DFT results

r2SCAN-D4//ωB97X-D3(BJ) gives the gas-phase reaction e + C2H5F → CH2FCH2 + H⁺ + 2e (parent molecule: fluoroethane) a thermodynamic energy threshold E_thr at 0 K of 17.73 eV.

PBE0-D3(BJ)//ωB97X-D3(BJ) predicts that the gas-phase dissociative electron attachment e⁻ + BMe2(OH) → BMe2⁻ + OH (remark: not checked against measurements) has a thermodynamic energy threshold E_thr at 0 K of 6.31 eV.

ωB97M-V//ωB97X-D3(BJ) gives the gas-phase dissociative electron attachment e⁻ + Si(NH2)(OMe)3 → Si(OMe)3⁻ + NH2 (remark: not checked against measurements) a thermodynamic energy threshold E_thr at 0 K of 3.48 eV.

B2GP-PLYP-D3(BJ)//ωB97X-D3(BJ) gives the gas-phase ion-pair formation e⁻ + FeCpCl(CO)2 → FeCl(CO)2⁺ + Cp⁻ + e⁻ (remark: not checked against measurements) a thermodynamic energy threshold E_thr at 0 K of 9.18 eV.

r2SCAN-D4//ωB97X-D3(BJ) predicts that H atom elimination from CHFBr upon gas-phase electron capture to leave the CFBr⁻ anion (remark: not checked against measurements) has a thermodynamic energy threshold E_thr at 0 K of 1.90 eV.

PBE0-D3(BJ)//ωB97X-D3(BJ) gives the reaction V(NH2)4(g) + e⁻ → V(NH2)3(g) + NH2⁻(g) (remark: not checked against measurements) a thermodynamic energy threshold E_thr at 0 K of 2.65 eV.

ωB97M-V//ωB97X-D3(BJ) predicts that the gas-phase reaction e + PH2Br → PHBr + H⁺ + 2e (remark: not checked against measurements) has a thermodynamic energy threshold E_thr at 0 K of 16.73 eV.

CCSD(T)//ωB97X-D3(BJ) gives the SiCl⁺ + SiH3O⁻ channel in the electron-impact ion-pair dissociation of gas-phase SiCl(OSiH3) (remark: not checked against measurements) a thermodynamic energy threshold E_thr at 0 K of 9.57 eV.

ωB97M-V//ωB97X-D3(BJ) predicts that the gas-phase reaction e + Ge(GeH3)Cl3 → GeH3⁺ + GeCl3 + 2e (remark: not checked against measurements) has a thermodynamic energy threshold E_thr at 0 K of 10.72 eV.

ωB97M-V//ωB97X-D3(BJ) gives the gas-phase dissociative ionization e⁻ + SiH2(PMe3) → SiH(PMe3)⁺ + H + 2 e⁻ (remark: not checked against measurements) a thermodynamic energy threshold E_thr at 0 K of 9.37 eV.

CCSD(T)//ωB97X-D3(BJ) gives the gas-phase DEA reaction BH2I + e⁻ → BHI + H⁻ (remark: not checked against measurements) a thermodynamic energy threshold E_thr at 0 K of 3.67 eV.

r2SCAN-D4//ωB97X-D3(BJ) gives the gas-phase ion-pair formation e⁻ + MoCl(NCMe)2 → MoCl(NCMe)⁻ + MeCN⁺ + e⁻ (NCMe: acetonitrile) (remark: not checked against measurements) a thermodynamic energy threshold E_thr at 0 K of 11.10 eV.

PBE0-D3(BJ)//ωB97X-D3(BJ) gives the gas-phase ion-pair formation e⁻ + 4-CF3C6H4NH2 → C7H5F3N⁺ (SMILES [NH]c1ccc(C(F)(F)F)cc1) + H⁻ + e⁻ (parent molecule: 4-(trifluoromethyl)aniline) (remark: not checked against measurements) a thermodynamic energy threshold E_thr at 0 K of 11.82 eV.

CCSD(T)//ωB97X-D3(BJ) predicts that the TaO2⁺ + I + 2e⁻ channel in electron ionization of gaseous TaO2I (remark: not checked against measurements) has a thermodynamic energy threshold E_thr at 0 K of 11.70 eV.

B2GP-PLYP-D3(BJ)//ωB97X-D3(BJ) gives H atom elimination from AcOH upon gas-phase electron capture to leave the CH2C(O)OH⁻ anion (parent molecule: acetic acid) (remark: not checked against measurements) a thermodynamic energy threshold E_thr at 0 K of 2.40 eV.

PBE0-D3(BJ)//ωB97X-D3(BJ) gives the CHFC⁺ + H + 2e⁻ channel in electron ionization of gas-phase CHF=CH (parent molecule: 2-fluorovinyl radical) (remark: not checked against measurements) a thermodynamic energy threshold E_thr at 0 K of 15.10 eV.